Computed values

We ran PBEsol on the Sn(Sb) defect (site 1 of 3) in ordered In0.5Al0.5P0.25Sb0.75 (#6) (1/12 substitution) (remark: doubtful) and found that its substitution energy is 0.59 eV.